formula & case & theory & remark & result \\
\hline
α-cristobalite SiO2(101) with 4.9 single silanols per nm² & reaction O-SnCl3* + H2O → O-SnCl2(OH)* + HCl (co-reactant's ligand exchange; following O-H* + SnCl4 → O-SnCl3* + HCl; the grafted Sn is bonded to one O of the surface), 1.63 nm² cell & transition-state theory on rev-vdW-DF2//r2SCAN+rVV10 & r2SCAN+rVV10 missed its lab check on barriers; the products lie above the transition state & log10 of the reaction rate per free site (s⁻¹) from the gas phase at 1 Torr and 200 °C 2.6; log10 of the reaction rate per free site (s⁻¹) from the gas phase at 1 Torr and 300 °C 2.4; log10 of the reaction rate per free site (s⁻¹) from the gas phase at 1 Torr and 400 °C 2.3; log10(k/s⁻¹) from the adsorbed state at 100 °C 1.8; log10(k/s⁻¹) from the adsorbed state at 200 °C 4.0; log10(k/s⁻¹) from the adsorbed state at 300 °C 5.4 \\
pristine (110) face of NiAl & ordered monolayer of the thiol C4H10S (R-SH → RS* + ½ H2, R = butyl) & r2SCAN+rVV10 on rev-vdW-DF2 geometries & not checked against measurements; a small difference, which magnifies errors & reaction energy ΔEr per molecule inserted into the monolayer (from 3.46 to 4.33 molecules/nm², negative if downhill) -1.5 eV \\
Mo((CH3)3CN)2Cl2* -> Mo((CH3)3CN)2Cl* + Cl* on Mo(110) with 11.4×10¹⁴ O cm⁻² preadsorbed & slab cell with a surface area of 1.75 nm² & harmonic transition-state theory on RPBE//rev-vdW-DF2 & the layer rearranges into a higher form than its reference, and a lower one may exist; it may split as it lands; the layer has a lower arrangement that the search missed; the barrier may be too high, as the path starts above the reactants' lowest state; may be too fast, as any rise to the separated fragments isn't counted; the reactant is unbound in this method, so this means little & log10(k1/s⁻¹), forward step, T = 200 °C 9.5; log10(k1/s⁻¹), forward step, T = 300 °C 10.3; log10(k1/s⁻¹), forward step, T = 400 °C 10.9 \\
gaseous SnF2 & name: tin difluoride & binary-encounter-Bethe (BEB) theory on G0W0 levels//ωB97X-D3(BJ) & not checked against measurements & position of the maximum in the electron ionisation cross-section 92 eV \\